Calculated properties

According to optB88-vdW//r2SCAN+rVV10, bis(ethylcyclopentadienyl)ruthenium adsorbed on a full inhibitor layer of benzenethiol (bound by PhSH → C6H5S* + ½ H2; 1.9 per nm²), less one molecule per cell, on bare Ru(0001) (1.57 nm² cell) (remark: not checked against measurements; the inhibitors move aside, over an unknown barrier) has a molecular adsorption energy (negative if bound) of -1.84 eV. At the transition-state theory on r2SCAN+rVV10 level, the reaction [C6H5FN]* + MoCl5 → Cl* + [C6H5FN]MoCl4 at a full inhibitor layer of FC6H4NH2 (bound by FC6H4NH2 + OH* → C6H5NF* + H2O; 3.6 per nm²), less one molecule per cell, on OH-terminated amorphous Al₂O₃ (7.2 OH nm⁻²) (1.11 nm² cell, gas at 10 Pa) (remark: not checked against measurements; from a constrained structure, not a true saddle; one patch of a glass that a learned potential made; the products lie above the transition state; the slab has a lower form; with estimated vibrations) shows a log10 of the prefactor of the reaction from the adsorbed state in s⁻¹ (400 °C) of 13.2 and a log10 of the rate constant of the reaction from the adsorbed state in s⁻¹ (400 °C) of 5.2. According to transition-state theory on ωB97M-V//r2SCAN+rVV10, tetrakis(dimethylamido)hafnium adsorbed on a full inhibitor layer of butanoic acid (bound by nPrCOOH + OH* → C4H7O2* + H2O; 5.0 per nm²) on OH-terminated amorphous HfO₂ (6.7 OH nm⁻²) (1.19 nm² cell) (remark: not checked against measurements; one patch of a glass that a learned potential made; with estimated vibrations) has a log10 of the rate constant of molecular desorption in s⁻¹ (150 °C) of 10.8 and a log10 of the rate constant of molecular desorption in s⁻¹ (250 °C) of 12.4. At the transition-state theory on rev-vdW-DF2//r2SCAN+rVV10 level, the reaction Ru(tmm)(CO)3 → Ru(tmm)(CO)2* + CO (Ru(tmm)(CO)3 = tricarbonyl(trimethylenemethane)ruthenium) at a full inhibitor layer of acetic acid (bound by AcOH + OH* → C2H3O2* + H2O; 4.1 per nm²) on a-MoO₃ surface (4.1 OH nm⁻²) representing the native oxide of molybdenum (1.46 nm² cell, gas at 10 Pa) (remark: not checked against measurements; a structure isn't fully relaxed; from a constrained structure, not a true saddle; one patch of a glass that a learned potential made; the reference layer relaxed to a lower form; with estimated vibrations) shows a log10 of the rate constant of the reaction from the adsorbed state in s⁻¹ (250 °C) of -2.2 and a log10 of the reverse rate constant in s⁻¹ (250 °C) of 6.0. According to transition-state theory on r2SCAN+rVV10, the reaction MoO2Cl2 → MoO2Cl* + Cl* at a full inhibitor layer of benzaldehyde (bound by benzaldehyde → benzaldehyde*; 2.2 per nm²) on clean TiN(100) surface (1.78 nm² cell, gas at 10 Pa) (remark: not checked against measurements; from a constrained structure, not a true saddle; the inhibitors move aside, over an unknown barrier; with estimated vibrations) has a log10 of the reaction probability per collision (400 °C) of 0.0. At the transition-state theory on optB88-vdW//r2SCAN+rVV10 level, the reaction C2H5O* + H2O → EtOH + OH* at a full inhibitor layer of ethanol (bound by EtOH → C2H5O* + ½ H2; 5.4 per nm²) on pristine Co(0001) (1.47 nm² cell, gas at 10 Pa) (remark: r2SCAN+rVV10 missed its lab check on layers' densities and losses; the top comes before the co-reactant splits) shows a log10 of the reverse rate constant in s⁻¹ (250 °C) of 11.5 and a log10 of the reaction probability per collision (250 °C) of -6.5. At the rev-vdW-DF2//r2SCAN+rVV10 level, dicarbonyl(cyclopentadienyl)cobalt adsorbed on a full inhibitor layer of aniline (bound by aniline → C6H6N* + ½ H2; 5.4 per nm²), less one molecule per cell, on bare Cu(111) (1.48 nm² cell) (remark: not checked against measurements) shows a molecular adsorption energy (negative if bound) of -0.40 eV. According to transition-state theory on optB88-vdW//r2SCAN+rVV10, the reaction [C6H6N]* + HfCp2Me2 → Me* + [C6H6N]Hf(C5H5)2Me* (HfCp2Me2 = bis(cyclopentadienyl)dimethylhafnium) at a full inhibitor layer of aniline (bound by aniline → C6H6N* + ½ H2; 2.7 per nm²) on pristine W(110) (1.48 nm² cell, gas at 10 Pa) (remark: not checked against measurements; from a constrained structure, not a true saddle; with estimated vibrations) has a log10 of the reverse rate constant in s⁻¹ (250 °C) of 8.9. At the r2SCAN+rVV10 level, the reaction Ru(PhEt)(Et-chd·H)* + H2 → RuH(PhEt)* + Et-chd·H2 on hydroxylated monoclinic ZrO2(-111), with 4.5 bridging OH per nm², carrying the product of O-H* + Ru(PhEt)(Et-chd) → O-Ru(PhEt)(Et-chd·H)* (1.33 nm² cell) shows a length of the new Ru-H bond in the product of 1.56 Å. At the transition-state theory on rev-vdW-DF2//r2SCAN+rVV10 level, (1-ethyl-1,4-cyclohexadiene)(ethylbenzene)ruthenium adsorbed on low-cristobalite SiO₂(101) carrying 4.9 single (non-geminal) silanols per nm² (1.63 nm² cell) (remark: not checked against measurements) shows a Arrhenius activation energy of molecular desorption (250 °C) of 0.71 eV, a log10 of the rate constant of molecular desorption in s⁻¹ (150 °C) of 10.2, a log10 of the rate constant of molecular desorption in s⁻¹ (250 °C) of 11.8 and a log10 of the rate constant of molecular desorption in s⁻¹ (350 °C) of 12.9. At the r2SCAN+rVV10 level, the reaction MoO2Cl2 → MoOCl2* + O* at a full inhibitor layer of pyridine (bound by pyridine → C5H4N* + ½ H2; 4.6 per nm²) on bare Mo(110) (1.54 nm² cell) (remark: other bonds change too; the inhibitors move aside, over an unknown barrier) shows a Bader charge of the reacting O atom at the transition state of -1.11 e. At the rev-vdW-DF2//r2SCAN+rVV10 level, the reaction N-H* + HfCl4 → N-HfCl3* + HCl on 2×1 reconstruction of Si(100) with one NH₂ and one H coadsorbed on each dimer and NH₂ at the same end of every dimer in a row (1.18 nm² cell) (remark: not checked against measurements) shows a reaction energy (from the separated reactants to the separated products) of 0.47 eV. At the rev-vdW-DF2//r2SCAN+rVV10 level, the reaction MoOCl4 → MoOCl3* + Cl* on bare TiC(100) (1.21 nm² cell) (remark: not checked against measurements) shows a reaction energy (from the separated reactants to the adsorbed products) of -3.67 eV.